DFT results

With r²SCAN, we obtain for TlPO3 in P2_1/c a highest LO frequency of the IR-active modes of 1296 cm-1. With r²SCAN+U and HSE06, we obtain for CoSO4 in Cmcm a highest LO frequency of the IR-active modes of 1254 cm-1. With r²SCAN, we obtain for Y3Sc2Al3O12 garnet a highest LO frequency of the IR-active modes of 827 cm-1. With r²SCAN, we obtain for CsKNa2Li12Si4O16 in I4/m a highest LO frequency of the IR-active modes of 1009 cm-1. With r²SCAN+U and HSE06, we obtain for double perovskite La2ZnMnO6 a highest LO frequency of the IR-active modes of 682 cm-1. With r²SCAN and r²SCAN+rVV10, we obtain for CaAl2Se4 in Cccm a highest LO frequency of the IR-active modes of 418 cm-1. Calculations on Ba2Sc2O5 in Ima2 with r²SCAN yield a highest LO frequency of the IR-active modes of 734 cm-1. Calculations on KPd2O3 in R-3m with r²SCAN yield a highest LO frequency of the IR-active modes of 599 cm-1. Calculations on MoSBr in F-43m with r²SCAN yield a highest LO frequency of the IR-active modes of 467 cm-1. With r²SCAN+U and HSE06, we obtain for Na4NiTeO6 in P-1 a highest LO frequency of the IR-active modes of 700 cm-1. Calculations on CdPtF6 in R-3 with r²SCAN yield a highest LO frequency of the IR-active modes of 636 cm-1. Calculations on Gd11Y5O24 in C2 with r²SCAN and HSE06 yield a highest LO frequency of the IR-active modes of 603 cm-1. Calculations on CaCuN in P4_2/mmc with r²SCAN yield a highest LO frequency of the IR-active modes of 784 cm-1. Calculations on Nd3InS6 in Pnnm with r²SCAN yield a highest LO frequency of the IR-active modes of 388 cm-1. With r²SCAN, we obtain for Mg2Te3O8 in C2/c a highest LO frequency of the IR-active modes of 795 cm-1. With r²SCAN+U and HSE06, we obtain for Mo2O3 in R-3c a highest LO frequency of the IR-active modes of 655 cm-1.